{"compound": "CsMg4P3", "space_group": "P4/mmm", "method": "r²SCAN", "hole mass (harmonic mean over directions) [m_e]": 1.177}
{"compound": "tetragonal Rb2AgNbO4", "space_group": "I-4", "method": "r2SCAN+D3(BJ)-ATM", "remark": "doubtful", "hole mass (harmonic mean over directions) [m_e]": 3.617}